## ordered Cs0.5Rb0.5AgBr0.5Cl1.5 (Cm)
GGA-PBEsol results
remark: without LO-TO splitting
highest-frequency Γ mode without LO–TO splitting: 218 cm⁻¹

## AuI (C2/m)
rev-vdW-DF2 results
remark: without LO-TO splitting
highest-frequency Γ mode without LO–TO splitting: 170 cm⁻¹

## L12 Pd3Sn (Pm-3m)
DFT-LDA results
remark: without LO-TO splitting
highest-frequency Γ mode without LO–TO splitting: 214 cm⁻¹

## GaAl2As3 (P3m1), +2.4% (11-20) biaxial strain
GGA-PBEsol results
remark: without LO-TO splitting
highest-frequency Γ mode without LO–TO splitting: 352 cm⁻¹

## C15b MgCu4Sn, -1% (001) biaxial strain
PET-OMAD-S (machine-learned potential) results
remark: without LO-TO splitting
highest-frequency Γ mode without LO–TO splitting: 316 cm⁻¹

## ordered TaTiGe0.5Si0.5 (P4mm), [110]–[001] shear strain: +0.75%
GGA-PBEsol results
remark: without LO-TO splitting
highest-frequency Γ mode without LO–TO splitting: 419 cm⁻¹

## monoclinic tungstic oxide (P2_1/c), uniaxially strained by -2% along [100]
GGA-PBEsol results
remark: without LO-TO splitting
highest-frequency Γ mode without LO–TO splitting: 1062 cm⁻¹

## Au2Ni4In2BC (I4/mmm)
HSE results
remark: without LO-TO splitting
highest-frequency Γ mode without LO–TO splitting: 715 cm⁻¹

## Ba2N2Br (C2/c)
GGA-PBEsol results
remark: without LO-TO splitting
highest-frequency Γ mode without LO–TO splitting: 1311 cm⁻¹

## MoS3 (Imma), +1% biaxial strain in the (001) plane
GFN1-xTB (tight binding) results
remark: without LO-TO splitting
highest-frequency Γ mode without LO–TO splitting: 413 cm⁻¹

## HfSn2S5Se (P3m1), at the lattice parameters of HfTi2S5Se
r2SCAN+D3(BJ) results
remark: without LO-TO splitting
highest-frequency Γ mode without LO–TO splitting: 394 cm⁻¹

## Pb3HgTe4 (Pm)
r²SCAN results
remark: without LO-TO splitting
highest-frequency Γ mode without LO–TO splitting: 130 cm⁻¹

## LaPd2Al (R-3m)
PET-OMat-S (machine-learned potential) results
remark: without LO-TO splitting
highest-frequency Γ mode without LO–TO splitting: 272 cm⁻¹

## CaAl2Te4 (I422)
rev-vdW-DF2 results
remark: without LO-TO splitting
highest-frequency Γ mode without LO–TO splitting: 344 cm⁻¹

## ordered Cd0.75Zn0.25Se (R3m)
GGA-PBEsol results
remark: without LO-TO splitting
highest-frequency Γ mode without LO–TO splitting: 220 cm⁻¹

## ordered IrBiSe0.75S0.25 (R3)
r²SCAN results
remark: without LO-TO splitting
highest-frequency Γ mode without LO–TO splitting: 304 cm⁻¹

## BaAl2Cd2 (I4/mmm)
GGA-PBEsol results
remark: without LO-TO splitting
highest-frequency Γ mode without LO–TO splitting: 203 cm⁻¹

## stannite-type CZGSe, [001]–[100] shear strain: +3.6%
GGA-PBEsol results
remark: without LO-TO splitting
highest-frequency Γ mode without LO–TO splitting: 261 cm⁻¹

## ordered SnS1.75Se0.25 (R3m), external pressure of 3 GPa
GGA-PBEsol results
remark: without LO-TO splitting
highest-frequency Γ mode without LO–TO splitting: 324 cm⁻¹

## La3Y3Bi3Te2Se (Cm), external pressure of 3 GPa
r²SCAN results
remark: without LO-TO splitting
highest-frequency Γ mode without LO–TO splitting: 170 cm⁻¹

## L12 trinickel aluminide, +2.4% (110) biaxial strain
r²SCAN results
remark: without LO-TO splitting
highest-frequency Γ mode without LO–TO splitting: 342 cm⁻¹

## Be2HgZnTe4 (P3m1)
HSE results
remark: without LO-TO splitting
highest-frequency Γ mode without LO–TO splitting: 488 cm⁻¹

## CaLaPd2As2 (P-3m1), +3.6% uniaxial strain along [11-20]
r²SCAN results
remark: without LO-TO splitting
highest-frequency Γ mode without LO–TO splitting: 214 cm⁻¹

## Ga2Al5P7 (R3m)
PET-OMat-S+D3(BJ) (machine-learned potential) results
remark: without LO-TO splitting
highest-frequency Γ mode without LO–TO splitting: 481 cm⁻¹